DFT results

## CuMnO12Ti2Y4 (space group P-1, no. 2)
DFT (PBE) results
net moment: 0.20 μB per atom